Computed values

hybrid DFT (HSE06) gives an As atom (bonded to 2 Ga at 2.42 to 2.54 Å, 1 Al at 2.51 Å and 1 In at 2.62 Å; 1.5 Å from the defect's centre; 0.7 Å into the In0.5Ga0.5As from the interface) at an As dangling bond (backed by two Ga and one In) with added F (charge -2; 0.7 Å into the amorphous Al2O3 from the interface) in a stack of Al2O3 on (110)-oriented In0.5Ga0.5As (remark: one small model of the interface; the alloy is an ordered stand-in; the passivant doesn't stay bonded at the defect; the defect has rebonded away from its first site) a q_As (IAO, ground state) of -0.25 e.